Simulation summary

Crystal  System  Functional  Remark  Free energy of the pre-reaction complex with respect to the isolated reactants at 25 °C [kJ/mol]  Gibbs energy of the first transition state relative to the separated reactants (2 Si-O bonds form, 25 °C) [kJ/mol]  Relative free energy ΔG of the adduct IM1 at 25 °C (separated reactants taken as zero) [kJ/mol]  Free energy of the second transition state (Si–O bond breaking and hydrogen transfer) with respect to the isolated reactants at 25 °C [kJ/mol]  ΔG(IM2) relative to isolated reactants (adduct, T = 25 °C) [kJ/mol]  Gibbs free energy of the Si–Si-cleavage TS3 relative to the free reactants at 25 °C [kJ/mol]
SiF<sub>3</sub>-SiF<sub>3</sub> + H2O in water, Si-Si bond cleavage (cluster model of silicon)  microsolvated by 3 additional waters, in pure water, associative channel  ωB97M-V/SMD//B3LYP-D4  this method missed its lab check  -12.5  -8.4  -33.2  -13.6  -27.7  16.5